First-principles data

crystal	symmetry	method	result	experiment
niobium oxynitride (NbON)	Pbca	r2SCAN+rVV10	density ρ 6.42 g/cm3; signed distance to the hull of all other phases (positive above) 6 meV atom⁻¹; atomization energy per atom 6.85 eV per atom	-
Ag1 Be1 Li1 Si1 Te4	I-4	r2SCAN+rVV10	density ρ 5.06 g/cm3; signed distance to the hull of all other phases (positive above) 61 meV atom⁻¹; atomization energy per atom 3.27 eV per atom	-
Cr1 Mn1 Si4	F222	r2SCAN meta-GGA	density ρ 5.25 g/cm3; signed distance to the hull of all other phases (positive above) 121 meV atom⁻¹; atomization energy per atom 4.36 eV per atom; density of states at the Fermi level 0.12 per eV per atom	-
Al1 C1 Hf1 N1	P3m1	r2SCAN meta-GGA	density ρ 8.01 g/cm3; signed distance to the hull of all other phases (positive above) 237 meV atom⁻¹; atomization energy per atom 6.71 eV per atom	-
Mo1 S4 W1	P-3m1	r2SCAN+rVV10	density ρ 6.18 g/cm3; signed distance to the hull of all other phases (positive above) 6 meV atom⁻¹; atomization energy per atom 5.40 eV per atom	-
Al9 F2 N1 O14	P1	r2SCAN+rVV10	density ρ 3.54 g/cm3; signed distance to the hull of all other phases (positive above) 50 meV atom⁻¹; atomization energy per atom 6.15 eV per atom	-
Lu2 N1 Sn1	P63/mmc	GGA-PBEsol	density ρ 10.84 g/cm3; signed distance to the hull of all other phases (positive above) 26 meV atom⁻¹; density of states at the Fermi level 0.28 per eV per atom	-
B11 Be1 Sc2 Y2 Zr2	P-6m2	r2SCAN meta-GGA	density ρ 4.83 g/cm3; signed distance to the hull of all other phases (positive above) 74 meV atom⁻¹; density of states at the Fermi level 0.28 per eV per atom	-
Al1 Fe4 Si3	R-3m	r2SCAN meta-GGA	density ρ 6.69 g/cm3; signed distance to the hull of all other phases (positive above) 0 meV atom⁻¹; atomization energy per atom 4.83 eV per atom; density of states at the Fermi level 0.26 per eV per atom	-
Pb1 S2 Sn1	P21/m	r2SCAN+rVV10	density ρ 6.40 g/cm3; signed distance to the hull of all other phases (positive above) 7 meV atom⁻¹; atomization energy per atom 3.77 eV per atom	Pb1 S2 Sn1 (teallite, Pnma): density = 6.4 g/cm³
Cs1 Mn2 Sn2 Te8 Tl3	P222	r2SCAN+rVV10	density ρ 6.55 g/cm3; signed distance to the hull of all other phases (positive above) 15 meV atom⁻¹; atomization energy per atom 3.09 eV per atom	-
Bi5 O12 Sn2	C2/m	r2SCAN meta-GGA	density ρ 8.58 g/cm3; signed distance to the hull of all other phases (positive above) 74 meV atom⁻¹; atomization energy per atom 4.12 eV per atom; density of states at the Fermi level 0.10 per eV per atom	-